Simulation summary

germanium (100) surface, initially bare with p(2×2) buckled dimers, after adsorption of 6.3 × 10¹⁴ HBr molecules/cm², surface unit cell of 1.28 nm² / r2SCAN+rVV10 (remark: a rebuilt layer, which a real surface needn't reach; from a provisional projection) / mean ICOHP per H–Ge bond, added H with 1 Ge neighbours: -6.12 eV / mean ICOBI per H–Ge bond, added H with 1 Ge neighbours: 0.91